formula & case & functional & remark & result \\
\hline
bare Al(111) substrate & ordered monolayer of the phosphonic acid C12H27O3P (R-PO(OH)2 → RPO3* + H2, R = dodecyl), 4.84 molecules/nm², 1 per cell & BEEF-vdW on rev-vdW-DF2 geometries & not checked against measurements; a thicker slab binds a little more weakly; the molecules pull a cation off the surface, and may etch it & energy of reaction per attached molecule starting from the unfunctionalised substrate and the gas (negative if downhill) -4.37 eV \\
clean alpha-Al$_2$O$_3$ (0001) & ordered monolayer of the carboxylic acid C7H5F9O2 (R-COOH → RCOO* + H*, R = 1H,1H,2H,2H-perfluorohexyl, H* on a surface anion), 2.04 molecules/nm², 2 per cell & rev-vdW-DF2 & not checked against measurements; includes a rearrangement of the surface; a surface atom has sunk, which raises the work function, and another form may be as low & energy of reaction per attached molecule starting from the unfunctionalised substrate and the gas (negative if downhill) -2.88 eV; monolayer formation energy per unit area from the uncoated surface and the gas (negative if favourable) -5.9 eV/nm² \\
bare Ir(111) substrate & ordered monolayer of the amine C12H27N (R-NH2 → RNH2*, R = dodecyl), 3.93 molecules/nm², 1 per cell & rev-vdW-DF2 & not checked against measurements; a thicker slab probably binds a little more strongly & energy of reaction per attached molecule starting from the unfunctionalised substrate and the gas (negative if downhill) -2.14 eV; monolayer formation energy per unit area from the uncoated surface and the gas (negative if favourable) -8.4 eV/nm² \\
bare Ta(110) substrate & ordered monolayer of the alcohol C10H5F17O (R-OH → RO* + ½ H2, R = 1H,1H,2H,2H-perfluorodecyl), 2.61 molecules/nm², 1 per cell & r2SCAN+rVV10 on rev-vdW-DF2 geometries & not checked against measurements & energy of reaction per attached molecule starting from the unfunctionalised substrate and the gas (negative if downhill) -3.23 eV; work function of the unfunctionalized surface 5.02 eV \\
bare Au(111) substrate & ordered monolayer of the carboxylic acid C12H24O3 (R-COOH → RCOO* + ½ H2, R = 11-hydroxyundecyl), 5.49 molecules/nm², 2 per cell & r2SCAN+rVV10 on rev-vdW-DF2 geometries & not checked against measurements; without the herringbone reconstruction & energy of reaction per attached molecule starting from the unfunctionalised substrate and the gas (negative if downhill) -0.94 eV; work function of the unfunctionalized surface 5.28 eV \\
clean ZrN(100) & ordered monolayer of the thiol C18H38S (R-SH → RS* + ½ H2, R = octadecyl), 4.77 molecules/nm², 1 per cell & optB88-vdW on rev-vdW-DF2 geometries & not checked against measurements & energy of reaction per attached molecule starting from the unfunctionalised substrate and the gas (negative if downhill) -3.98 eV \\
clean wurtzite ZnO(10$\bar{1}$0) & ordered monolayer of the amine C4H11N (R-NH2 → RNH2*, R = butyl), 2.98 molecules/nm², 1 per cell & r2SCAN+rVV10 on rev-vdW-DF2 geometries & not checked against measurements & energy of reaction per attached molecule starting from the unfunctionalised substrate and the gas (negative if downhill) -1.97 eV \\
clean NiAl(110) & ordered monolayer of the phosphonic acid C10H6F17O3P (R-PO(OH)2 → RPO3* + H2, R = 1H,1H,2H,2H-perfluorodecyl), 2.89 molecules/nm², 1 per cell & rev-vdW-DF2 & not checked against measurements & energy of reaction per attached molecule starting from the unfunctionalised substrate and the gas (negative if downhill) -2.83 eV; monolayer formation energy per unit area from the uncoated surface and the gas (negative if favourable) -8.2 eV/nm²; work function of the unfunctionalized surface 4.92 eV \\
bare Pt(111) substrate & ordered monolayer of the phosphonic acid C4H11O3P (R-PO(OH)2 → RPO3* + H2, R = butyl), 3.75 molecules/nm², 1 per cell & optB88-vdW on rev-vdW-DF2 geometries & not checked against measurements & energy of reaction per attached molecule starting from the unfunctionalised substrate and the gas (negative if downhill) -0.25 eV \\
clean rutile GeO$_2$(110) & ordered monolayer of the sulfonic acid C10H5F17O3S (R-SO3H → RSO3* + H*, R = 1H,1H,2H,2H-perfluorodecyl, H* on a surface anion), 3.74 molecules/nm², 2 per cell & optB88-vdW on rev-vdW-DF2 geometries & not checked against measurements; sensitive to the slab's thickness & energy of reaction per attached molecule starting from the unfunctionalised substrate and the gas (negative if downhill) -3.19 eV \\
bare Pd(111) substrate & ordered monolayer of the carboxylic acid C9H18O2 (R-COOH → RCOO* + ½ H2, R = octyl), 3.81 molecules/nm², 1 per cell & rev-vdW-DF2 & not checked against measurements; r2SCAN+rVV10's magnetism here may be an artefact & energy of reaction per attached molecule starting from the unfunctionalised substrate and the gas (negative if downhill) -0.94 eV; monolayer formation energy per unit area from the uncoated surface and the gas (negative if favourable) -3.6 eV/nm²; work function of the unfunctionalized surface 5.60 eV \\
β-Ga$_2$O$_3$, clean (010) surface & ordered monolayer of the sulfonic acid C8H18O3S (R-SO3H → RSO3* + H*, R = octyl, H* on a surface anion), 1.46 molecules/nm², 1 per cell & BEEF-vdW on rev-vdW-DF2 geometries & not checked against measurements; the uncoated surface has a lower, rebuilt form & energy of reaction per attached molecule starting from the unfunctionalised substrate and the gas (negative if downhill) -3.61 eV \\